Si diffusion along the Σ11 (332)[1-10] symmetric tilt grain boundary in fcc Al was studied in RPBE (remark: the same calculation in r2SCAN missed its lab check), where its segregation energy from its most stable site in bulk Al (negative if bound) equals -0.24 eV.